First-principles data

With DFT (PBEsol), we obtain for a Sn interstitial (Snᵢ) in zinc-blende gallium monophosphide (in the lowest form on its migration path) (remark: a rival form or path lies close; not checked against measurements) a lowest eigenvalue of the elastic dipole tensor in charge state +2, with the Fermi level at the VBM (positive for lattice expansion) of 16.0 eV, a P2 (principal elastic dipole components ordered P1 ≤ P2 ≤ P3, positive = expansive), q = +2, EF = E_VBM of 16.0 eV and a largest principal elastic dipole component, q = +2, Fermi level referenced to and set at the VBM (positive sign for lattice dilation) of 16.4 eV.
Calculations on a B interstitial (Bᵢ) in zircon (ZrSiO₄) (in the lowest form on its migration path) with r2SCAN meta-GGA (remark: a rival form or path lies close; not checked against measurements) yield a lowest eigenvalue of the elastic dipole tensor in charge state -1, with the Fermi level at the VBM (positive for lattice expansion) of 8.1 eV, a P2 (principal elastic dipole components ordered P1 ≤ P2 ≤ P3, positive = expansive), q = -1, EF = E_VBM of 25.3 eV and a largest principal elastic dipole component, q = -1, Fermi level referenced to and set at the VBM (positive sign for lattice dilation) of 30.1 eV.
With DD-r2SCAN, we obtain for an Al–O defect pair (Al(Si)–O(N)) in Si₂N₂O (disilicon dinitride oxide) (space group Cmc2₁) (in its lowest form at each charge) (remark: not checked against measurements) a lowest eigenvalue of the elastic dipole tensor in charge state 0 (positive for lattice expansion) of 0.2 eV, an intermediate eigenvalue of the elastic dipole tensor in charge state 0 (positive for lattice expansion) of 2.8 eV and a maximum eigenvalue of the elastic dipole tensor Pij for q = 0 (positive = expansive) of 5.8 eV.
With DD-r2SCAN, we obtain for C on N's site next to Si on N's site in beta-Si3N4 (space group P63/m) (in its lowest form at each charge) (remark: the pair may not be bound; not checked against measurements) a lowest eigenvalue of the elastic dipole tensor in charge state -2, with the Fermi level at the VBM (positive for lattice expansion) of 5.7 eV, a P2 (principal elastic dipole components ordered P1 ≤ P2 ≤ P3, positive = expansive), q = -2, EF = E_VBM of 33.3 eV and a largest principal elastic dipole component, q = -2, Fermi level referenced to and set at the VBM (positive sign for lattice dilation) of 41.2 eV.
Calculations on a B–B defect pair (B(Be)–B(Be)) in wurtzite beryllium monoxide (in its lowest form at each charge) with DD-r2SCAN (remark: not checked against measurements) yield a lowest eigenvalue of the elastic dipole tensor in charge state 0 (positive for lattice expansion) of -11.6 eV, an intermediate eigenvalue of the elastic dipole tensor in charge state 0 (positive for lattice expansion) of -0.1 eV and a maximum eigenvalue of the elastic dipole tensor Pij for q = 0 (positive = expansive) of 21.8 eV.
Calculations on a Ga–In defect pair (Ga(Sn)–In(Sn)) in tetragonal rutile tin(IV) oxide (in its lowest form at each charge) with DD-r2SCAN (remark: the pair may not be bound; not checked against measurements) yield a lowest eigenvalue of the elastic dipole tensor in charge state -2, with the Fermi level at the VBM (positive for lattice expansion) of -0.1 eV, a P2 (principal elastic dipole components ordered P1 ≤ P2 ≤ P3, positive = expansive), q = -2, EF = E_VBM of 0.4 eV and a largest principal elastic dipole component, q = -2, Fermi level referenced to and set at the VBM (positive sign for lattice dilation) of 3.5 eV.
Calculations on an As–vacancy defect pair (As(Si)–V(Si)) in 3C-carborundum (in the lowest form on its migration path) with r2SCAN meta-GGA (remark: a rival form or path lies close; not checked against measurements) yield a lowest eigenvalue of the elastic dipole tensor in charge state 0 (positive for lattice expansion) of -27.5 eV, an intermediate eigenvalue of the elastic dipole tensor in charge state 0 (positive for lattice expansion) of -2.4 eV and a maximum eigenvalue of the elastic dipole tensor Pij for q = 0 (positive = expansive) of 6.2 eV.
With HSE06 hybrid DFT, we obtain for a N–N defect pair (N(O)–N(O)) in o-hafnium(IV) oxide (space group Pca2₁) (in its lowest form at each charge) (remark: the supercell may bias an open shell's anisotropy; not checked against measurements) a lowest eigenvalue of the elastic dipole tensor in charge state +3, with the Fermi level at the VBM (positive for lattice expansion) of 11.0 eV, a P2 (principal elastic dipole components ordered P1 ≤ P2 ≤ P3, positive = expansive), q = +3, EF = E_VBM of 14.4 eV and a largest principal elastic dipole component, q = +3, Fermi level referenced to and set at the VBM (positive sign for lattice dilation) of 24.3 eV.
Calculations on a Ga atom occupying an In lattice site (Ga(In)) in bixbyite diindium trioxide (space group Ia3̄) (in its lowest form at each charge) with HSE06 hybrid DFT (remark: the supercell may bias an open shell's anisotropy; not checked against measurements) yield a lowest eigenvalue of the elastic dipole tensor in charge state +1, with the Fermi level at the VBM (positive for lattice expansion) of -8.7 eV, a P2 (principal elastic dipole components ordered P1 ≤ P2 ≤ P3, positive = expansive), q = +1, EF = E_VBM of -6.9 eV and a largest principal elastic dipole component, q = +1, Fermi level referenced to and set at the VBM (positive sign for lattice dilation) of -4.2 eV.
Calculations on a Ca–vacancy defect pair (Ca(Ga)–V(O)) in monoclinic gallium sesquioxide (in its lowest form at each charge) with DD-r2SCAN (remark: the supercell may bias an open shell's anisotropy; not checked against measurements) yield a lowest eigenvalue of the elastic dipole tensor in charge state +2, with the Fermi level at the VBM (positive for lattice expansion) of 2.4 eV, a P2 (principal elastic dipole components ordered P1 ≤ P2 ≤ P3, positive = expansive), q = +2, EF = E_VBM of 9.1 eV and a largest principal elastic dipole component, q = +2, Fermi level referenced to and set at the VBM (positive sign for lattice dilation) of 9.9 eV.
Calculations on Ca on Al's site next to Zn on Al's site in α-Al2O3 (space group R-3c) (in its lowest form at each charge) with r2SCAN meta-GGA (remark: not checked against measurements) yield a lowest eigenvalue of the elastic dipole tensor in charge state 0 (positive for lattice expansion) of 23.8 eV, an intermediate eigenvalue of the elastic dipole tensor in charge state 0 (positive for lattice expansion) of 26.7 eV and a maximum eigenvalue of the elastic dipole tensor Pij for q = 0 (positive = expansive) of 36.6 eV.
Calculations on a Na–Zn defect pair (Na(Cu)–Zn(Cu)) in cuprite red copper oxide (in its lowest form at each charge) with DD-r2SCAN (remark: not checked against measurements) yield a lowest eigenvalue of the elastic dipole tensor in charge state -1, with the Fermi level at the VBM (positive for lattice expansion) of 2.4 eV, a P2 (principal elastic dipole components ordered P1 ≤ P2 ≤ P3, positive = expansive), q = -1, EF = E_VBM of 3.1 eV and a largest principal elastic dipole component, q = -1, Fermi level referenced to and set at the VBM (positive sign for lattice dilation) of 4.0 eV.
Calculations on the Mn–vacancy pair (Mn(Ti)–V(Ti)) in alpha-titanium (space group P6₃/mmc) (in the lowest form on its migration path) with r2SCAN meta-GGA (remark: a rival form or path lies close; the same calculation in PBEsol missed its lab check) yield an algebraically smallest eigenvalue of Pij, the elastic dipole tensor (positive if the crystal expands) of -6.2 eV, a median of the three elastic dipole tensor eigenvalues (positive when the crystal tends to expand) of -5.8 eV and a P1 (elastic dipole principal values ordered P1 ≥ P2 ≥ P3, positive for dilatation of the crystal) of -4.9 eV.
With HSE06 hybrid DFT, we obtain for an Al–N defect pair (Al(Ge)–N(Ge)) in diamond-cubic germanium (in its lowest form at each charge) a lowest eigenvalue of the elastic dipole tensor in charge state 0 (positive for lattice expansion) of -12.8 eV, an intermediate eigenvalue of the elastic dipole tensor in charge state 0 (positive for lattice expansion) of -11.9 eV and a maximum eigenvalue of the elastic dipole tensor Pij for q = 0 (positive = expansive) of -11.9 eV.
With HSEsol, we obtain for a Sc–Ta defect pair (Sc(Zr)–Ta(Zr)) in monoclinic zirconium(IV) oxide (in its lowest form at each charge) (remark: the supercell may bias an open shell's anisotropy; not checked against measurements) a lowest eigenvalue of the elastic dipole tensor in charge state +1, with the Fermi level at the VBM (positive for lattice expansion) of -10.7 eV, a P2 (principal elastic dipole components ordered P1 ≤ P2 ≤ P3, positive = expansive), q = +1, EF = E_VBM of -6.6 eV and a largest principal elastic dipole component, q = +1, Fermi level referenced to and set at the VBM (positive sign for lattice dilation) of -4.3 eV.
Calculations on an Y–Y defect pair (Y(Hf)–Y(Hf)) in HfSiO₄ (hafnium(IV) silicate) (space group I4₁/amd) (in its lowest form at each charge) with HSEsol (remark: the pair may not be bound; not checked against measurements) yield a lowest eigenvalue of the elastic dipole tensor in charge state -2, with the Fermi level at the VBM (positive for lattice expansion) of 26.4 eV, a P2 (principal elastic dipole components ordered P1 ≤ P2 ≤ P3, positive = expansive), q = -2, EF = E_VBM of 26.9 eV and a largest principal elastic dipole component, q = -2, Fermi level referenced to and set at the VBM (positive sign for lattice dilation) of 29.2 eV.